Calculated properties

r2SCAN+rVV10 shifted to the HSE06 gap gives Cs2CuCmBr6 (space group Fm-3m) a refractive index in the long-wavelength limit of 1.84, a high-frequency dielectric constant of 3.37, a refractive index n (λ = 589 nm) of 1.87, a νd of 34, an energy at which direct absorption first reaches 1 per micrometre of 4.28 eV and a calculated absorption onset energy minus bandgap of 0.59 eV.